DFT results

When (cyclopentadienyl)trimethoxohafnium adsorbed on a full inhibitor layer of butanethiol (bound by BuSH + OH* → C4H9S* + H2O; 3.3 per nm²) on a-HfO2 slab with 6.7 surface OH per nm² (1.19 nm² slab cell, gas phase at 10 Pa) is calculated with transition-state theory on r2SCAN+rVV10 (remark: not checked against measurements; one patch of a glass that a learned potential made; with estimated vibrations), the log10(equilibrium coverage) of the molecularly adsorbed species at 250 °C, as a fraction of sites and with reactions neglected is -8.1. We ran transition-state theory on ωB97M-V//r2SCAN+rVV10 on tetrakis(ethylmethylamido)hafnium adsorbed on SiO2(101) in the α-cristobalite phase functionalized with Si-H groups at 4.9 nm⁻² (1.63 nm² slab cell, gas phase at 10 Pa) (remark: not checked against measurements) and found that its log10(equilibrium coverage) of the molecularly adsorbed species at 250 °C, as a fraction of sites and with reactions neglected is -8.2.